Simulation summary

With r²SCAN+rVV10, we obtain for the reaction O-H* + Si(OMe)4 + NH3 → O-Si(OMe)3* + MeOH + NH3 (first ligand exchange) on low-cristobalite SiO2(101) carrying 4.9 single (Q³) SiOH groups per 100 Å² (cell area 1.63 nm²) a change in the cell's outward dipole (after the step, with any gaseous product gone, from the surface before the step) of 0.73 e Å.
With ωB97M-V//ωB97X-D3(BJ), we obtain for gaseous W(CO)5(PMe3) (name: pentacarbonyl(trimethylphosphine)tungsten) a W 5d share of the orbital emptied by vertical ionization of 63 %, a O 2p share of the orbital emptied by vertical ionization of 18 %, a C 2p share of the orbital emptied by vertical ionization of 15 % and a root-mean-square radius of the orbital emptied by vertical ionization of 2.0 Å.
Calculations on the reaction Hf(CH3O)(MeCp)2(CH3)(NH2)* → Hf(CH3O)(MeCp)2(CH3)* + NH2* on Hf/N-terminated HfN(100) with RPBE//rev-vdW-DF2 (remark: this method puts whole depositions too far uphill) yield a reaction energy (each species adsorbed separately) of -0.13 eV.
With rev-vdW-DF2//r²SCAN+rVV10, we obtain for the reaction 2 N (adatoms) → N2(g) (desorption of a group V dimer) at two adatoms in neighbouring hollows (bare N and bare N) on clean Al0.25Ga0.75N(0001) with N adatoms (not counting the cost of moving one adatom there from the 2×2 pattern, 1.04 nm² cell) (remark: not checked against measurements; a higher saddle may lie on the way; a spin crossing wasn't calculated; its electronic state is in doubt; one random arrangement of the alloy) an activation barrier of 2.27 eV.
With r²SCAN ΔSCF on r²SCAN+rVV10 geometries, we obtain for a surface Zr atom (bonded to 6 O, and to F of the adsorbate; 1.2 Å below the adsorbate-free surface's top heavy atom) beside intact adsorbed SF6 on clean m-ZrO2(-111) (adsorbed at an areal density of 0.75/nm²) (remark: its lab check passed, but had no case like this; its calibration, in a metal, may not carry over; less sure for a transition metal in a compound) a core-level Zr 3d5/2 binding energy (from the vacuum level of the adsorbate-free surface, calibrated to one measured line) of 186.92 eV.
Calculations on a shorted capacitor of polar (Pca21) Hf0.5Zr0.5O2 (111) between Ir(111) electrodes (6 cation planes thick, ordered alloy, fcc Ir strained to fit the film, abrupt single-domain model, polarization counted from cubic fluorite, with 1/2 O added for each outermost cation at its top interface, at the top electrode) with TASK on r²SCAN+rVV10 geometries (remark: the same calculation in r2SCAN+rVV10 missed its lab check; includes any change in the interface's bonding) yield a change in the electron barrier on polarization switching (pointing away from the electrode minus toward it) of 0.32 eV.
Calculations on interstitial O near SiO2 on polar Al0.25Ga0.75N faces (0.5 Å into the amorphous SiO2 from interface 2, the N face, (000-1), of Al0.25Ga0.75N against SiO2, bonded to 1 Ga + 1 Si at charge +2, bonded to 1 Ga + 1 Si at charge -2) with HSE06 (remark: one site in one model; a metastable level; the defect moves or rebonds away from this site; its depth differs with its charge; this method missed its lab check) yield a transition level above valence band of Al0.25Ga0.75N (0/-1) of 3.60 eV, a transition level below conduction band of Al0.25Ga0.75N (0/-1) of 0.12 eV, a transition level above valence band of amorphous SiO2 (0/-1) of 4.45 eV and a transition level below conduction band of amorphous SiO2 (0/-1) of 3.02 eV.
With rev-vdW-DF2, we obtain for the elementary step Al(CH3CH(CH2)CH3)2* + RuCl4* → Al(CH3CH(CH2)CH3)2Cl* + RuCl3* on RuAl(110) with mixed Al/Ru termination (remark: this method puts whole depositions too far uphill) a reaction energy (each species adsorbed separately) of 0.15 eV.
With ωB97M-V/SMD//B3LYP-D4, we obtain for TS1, in water, for the OH⁻ anion, accompanied by N(CH3)4⁺, cleaving the Ge-Si bond of Ge(SiH3)3-SiH3 (SiGe cluster model) (3 further explicit waters, etchant at 1 mol/L, its parts already together, direct path with no adduct; at this point: Ge-O forms and Ge-Si breaks) a Ge-Si Wiberg bond order (bond to the leaving group) of 0.78, an intrinsic atomic orbital charge on the central Ge of -0.03 e, an intrinsic atomic orbital charge on the leaving Si of 0.18 e and a Ge-O Wiberg bond order (forming bond) of 0.22.
Calculations on the band of the antisymmetric deformation of CH3 bonded to Mo and Si (mixed with the umbrella of CH3 bonded to Mo and Si; the lower in wavenumber of 2 such; one mode per cell) at the reacting site after the step SiMe3(NMe2) → SiMe3* + NMe2* on bare molybdenum (110) substrate (1.1 nm² surface cell) with rev-vdW-DF2 (remark: not checked against measurements; the product may have lower forms) yield an infrared intensity (per cell, field normal to the surface) of 0.2 km/mol.
Calculations on a substitutional rhenium impurity at the gallium site in gallium monophosphide (GaP) (lowest-energy structure taken separately for each charge) with HSE06 (remark: not checked against measurements) yield an isotropic principal value of the elastic dipole (positive if it expands the crystal) (charge +1, Fermi level at the valence band top) of 0.3 eV.
With LC-ωPBE-D3(BJ)/SMD//B3LYP-D4, we obtain for the breaking of the Ga-N bond in a cluster model of GaN, Ga(OH)F(H2O)-NHGa(OH)2(H2O), on reaction with HF2⁻ in the aqueous phase (extra explicit waters: 3, etchant: 1 M, path: new group binds to the metal first) (remark: this method missed its lab check; includes the metal's uptake of water; the metal may hold too few waters; forms with a further bridge, which can be much lower, were left out) a Gibbs energy of the product complex relative to the separated reactants (25 °C) of -30.8 kJ/mol.
Calculations on a boron interstitial in zircon (ZrSiO4) with G0W0 from r²SCAN + r²SCAN relaxation energies (remark: a lower state may be missing; an unsure finite-size correction; the host's gap may be too narrow; not converged with the cell's size; not checked against measurements) yield a transition level above valence band (+3/+1) of 4.78 eV.
With r²SCAN+rVV10, we obtain for polar orthorhombic (Pca21) HfO2 with Ce on 12.5% of the cation sites (clamped to the polar phase's (111) plane at 0% biaxial strain, in its own lowest orientation, one quasi-random Hf28Ce4O64 cell) (remark: not checked against measurements) an energy relative to the polar Pca21 film of 0.0 meV per formula unit.
With r²SCAN on HSE06 geometries, we obtain for N on O's site next to N on O's site in rutile SnO2 [P42/mnm] (charge 0, spin 1, about C2h symmetry, nucleus: N with 3 Sn at 2.10 to 2.11 Å, part of the defect and with the most spin, mean of 2 alike) a quadrupole coupling eQVzz/h of ¹⁴N of 4.25 MHz and a net spin on the atom (in its Voronoi cell) of 0.919 electrons.
With rev-vdW-DF2, we obtain for CH3C(CH2)OH adsorbate on NiAl(100), Al-terminated (remark: this method missed its lab check) an adsorption energy (negative if bound) of -2.29 eV and a formation energy (against CH4(g), H2O(g) and H2(g)) of 1.05 eV.
Calculations on solid Mg2(dmamp)2(acac)2 (P-1 phase, molecular solid, 1 formula unit in each primitive cell) with r²SCAN+rVV10//rev-vdW-DF2 (remark: the same calculation in rev-vdW-DF2 missed its lab check on differences between like compounds; melting and decomposition are ignored) yield a log10 of the vapor pressure in Pa (100 °C) of -1.3.
With RPBE//rev-vdW-DF2, we obtain for the reaction cyclo[CCH(O)CHCHCH]* → cyclo[CCHCHCHCH]* + O* on Cu(111) an activation barrier from the adsorbed reactant of 0.79 eV.
Calculations on a substitutional calcium impurity at the aluminum site adjacent to a hydrogen interstitial in aluminium nitride (AlN) (total spin moment of 1 μB in the +1 charge state and 0 μB in the 0 charge state) with HSE06 (remark: such energies were too low in their lab check) yield a vertical emission energy if radiative (electron capture at charge +1) of 4.26 eV and a vertical photoionization energy (hole release from charge +1) of 1.33 eV.
With ωB97M-V/SMD//B3LYP-D4, we obtain for the aqueous oxidation of the Si-H bond of SiH-H on an edge of a ten-atom cage cut from silicon and capped with H, as on a (100) face (a cluster model of silicon) by H2O2 with NH3 (3 further explicit waters, etchant at 1 mol/L, its parts already together, multistep oxidation) (remark: this method missed its lab check; probably too high, as this functional overestimates saddles with a long O-O bond) an electronic energy of the second transition state relative to the separated reactants (H-O forms, Si-H breaks, O-O breaks and H transfer) of 47.7 kJ/mol.
Calculations on one Ar atom in glassy La2Si2O7 (most stable site in a single supercell, center 2.51 Å from the nearest unperturbed host atom, shortest guest–host distance d(Ar–O) = 2.65 Å) with r²SCAN on r²SCAN+rVV10 geometries (remark: not checked against measurements; a learned potential made the glass) yield a solution energy (from the free gas, negative if bound) of 0.94 eV.
With optB88-vdW//rev-vdW-DF2, we obtain for the Langmuir–Hinshelwood step cyclo[C(C(CH2)(CH3))CHCHC(CH3)(O)CHCH](a) + O(a) → cyclo[C(C(CH)(CH3))CHCHC(CH3)(O)CHCH](a) + OH(a) over Ru(10-11) (remark: not checked against measurements) a reaction energy (each species adsorbed separately) of 0.49 eV.
With rev-vdW-DF2, we obtain for atomic H adsorbed on Al-terminated D023-ZrAl3(110) (remark: this method missed its lab check) a formation energy (against H2(g)) of -0.28 eV.
Calculations on a C atom (bonded to 2 F and C, and to Hf of the surface) of intact adsorbed hexafluorobutadiene on clean m-HfO2(-111) (adsorbed at an areal density of 0.76/nm²) with r²SCAN ΔSCF on r²SCAN+rVV10 geometries (remark: not checked against measurements; at best metastable, as a reacted form is lower) yield a core-level C 1s binding-energy shift (relative to C bonded to 2 F and C in gaseous C4F6) of -2.89 eV, an initial-state part of the C 1s shift (relative to C bonded to 2 F and C in gaseous C4F6) of -1.64 eV and a final-state (screening) part of the C 1s shift (relative to C bonded to 2 F and C in gaseous C4F6) of -1.25 eV.
Calculations on an In atom (with a share of the trapped electrons; neighbours O at 2.15, 2.31 and 2.47 Å; nearest metal In at 2.91 Å; 2.2 Å from the defect) at an O vacancy holding one H (charge -1; as H on metal; the missing O was bonded to 4 In; nearest metals In at 2.0 Å, In at 2.2 Å, In at 2.3 Å, In at 2.4 Å and Zn at 3.3 Å) in In-Zn-O in the amorphous phase (In:Zn at. ratio 5:1) with LAK on r²SCAN geometries (remark: such values missed their lab check, which had only other elements; a learned potential made the glass; it may ionize in a larger cell; metals trap two of the electrons, and in HSE06 such forms are almost never as stable as charge +1) yield a quadrupole coupling C_Q of ¹¹⁵In of -363 MHz and a field-gradient asymmetry η of 0.52.
Calculations on polar orthorhombic (Pca21) ZrO2 with Sn on 6.25% of the cation sites ((001) film at 0% biaxial strain, one quasi-random Zr30Sn2O64 cell) with r²SCAN+rVV10 yield a density of 6.119 g/cm³ and an effective polar phonon frequency of 303 cm-1.
Calculations on cyclo-CH2CH2CH2CH2CH2CH2CHCH_ads at the Rh(100) surface with detailed balance with unit sticking on rev-vdW-DF2 (remark: this method missed its lab check on binding energies) yield a log10 of the desorption rate constant in s⁻¹ (200 °C) of -2.1, a log10 of the desorption rate constant in s⁻¹ (300 °C) of 1.4 and a log10 of the desorption rate constant in s⁻¹ (400 °C) of 3.8.
With r2SCAN, we obtain for a Ga atom (bonded to 5 O at 1.90 to 2.04 Å) in In-Ga-O in the amorphous phase (In:Ga at. ratio 1:1) (undefected host, quenched structure no. 5) (remark: such values missed their lab check; a learned potential made the glass) a quadrupole coupling C_Q of ⁷¹Ga of 14.3 MHz and a field-gradient asymmetry η of 0.18.
With r2SCAN, we obtain for a Zn atom (bonded to 3 O; 1.44 Å from the defect) at an O vacancy with one H 4.2 Å away (charge -1; as H on metal; the missing O was bonded to 1 Ga and 3 Zn; the metals nearest to the vacant site are Zn at 1.4 Å, Zn at 1.4 Å, Zn at 1.6 Å, Zn at 3.4 Å and Zn at 3.4 Å) in In-Ga-Zn oxide (amorphous, 1:3:6 metal atomic ratio) (remark: not checked against measurements; a learned potential made the glass; metals trap two of the electrons, and in HSE06 such forms are almost never as stable as charge +1; without the cell's charged background, about 0.2 eV higher per unit of positive charge; with the core hole its sign may differ) an initial-state Zn 1s binding-energy shift (relative to its element's mean in the defect-free film) of 0.42 eV and an initial-state Zn 1s binding-energy shift (relative to the same atom without the defect) of 0.14 eV.
With LAK on r²SCAN geometries, we obtain for an O atom (bonded to 3 In; 2.68 Å from the defect) at an O vacancy holding one H (charge -1; as H on metal; the missing O was bonded to 3 In and 1 Zn; nearest metals In at 2.1 Å, In at 2.1 Å, Zn at 2.2 Å, In at 2.6 Å and Zn at 3.7 Å) in In-Ga-Zn oxide (amorphous, 10:1:1 metal atomic ratio) (remark: such values missed their lab check; a learned potential made the glass; it may ionize in a larger cell; metals trap two of the electrons, and in HSE06 such forms are almost never as stable as charge +1) a quadrupole coupling C_Q of ¹⁷O of 5.27 MHz.
With PBEsol on r²SCAN geometries, we obtain for vacancy-mediated scandium diffusion in dititanium nitride (Ti2N) [P4_2/mnm] (substitutional on the Ti site, paired with a Ti vacancy, chemical potentials limited by the elemental phases or spontaneous vacancy formation, competing compounds neglected) (remark: the same calculation in r2SCAN missed its lab check; diffusion in real samples may be far faster) an activation energy of diffusion with equilibrium vacancies (Ti-rich) of 6.38 eV and an activation energy of diffusion with equilibrium vacancies (N-rich) of 4.17 eV.
With r²SCAN + one-dimensional multiphonon theory with HSE06 coupling, we obtain for a substitutional manganese impurity at the magnesium site in magnesium monoxide (MgO) (total spin moment of 3 μB in the +2 charge state and 4 μB in the +1 charge state) (remark: the carrier changes its orbital on the way; other routes probably dominate; such values missed their lab check badly, and real capture can be far faster) a direct multiphonon capture cross-section at 300 K (hole capture at charge +1) of 1.5e-22 cm².